DFT results

1. ordered RbNaSe₀.₅Te₀.₅ (No. 99), constrained to the K₂Na₂SeTe lattice: LDA computed energy gap 2.0 eV
2. ordered Nb₂CSi₀.₅Sn₀.₅ (No. 187): HSE06 computed energy gap 0.0 eV
3. AgSr₂ (No. 58), under 1 GPa pressure: r2SCAN softest optical mode frequency at q = 0 (negative if unstable) 39.58 1/cm
4. Cs2KRbCa4Sb4 (I4mm), -1.5% uniaxial strain along [100]: PBEsol average volume per atom 40 Å³ per atom
5. Si₃C (No. 164), uniaxial [112̄0] strain of +1%: GFN1-xTB (tight binding) average volume per atom 16 Å³ per atom
6. TlKRb₂I₄ (No. 10), uniaxial [100] strain of -1.2%: PET-MAD-S 1.6 (machine-learned potential) average volume per atom 47 Å³ per atom
7. ordered Mg₀.₅Hg₀.₅Te (No. 156), constrained to the CdHgTe₂ lattice: B1WC computed smallest direct gap 1.056 eV
8. Sc3As2S (Immm), at 5 GPa: r2SCAN average volume per atom 19 Å³ per atom
9. SnZrScN (No. 186): MACE-MPA-0 (machine-learned potential) bulk modulus B0 135 GPa
10. Al₃Co₅ (No. 229): OFR2 average volume per atom 11 Å³ per atom
11. ZnPd₅As (No. 123): HSE06 average volume per atom 15 Å³ per atom
12. Ge₃Pb₁₁ (No. 160): MACE-MPA-0 (machine-learned potential) average volume per atom 38 Å³ per atom